Calculated properties

With r²SCAN, we obtain for the (120) surface of Mg2GaPN4 (Pmn21) an E_surf of 1.6 J m⁻².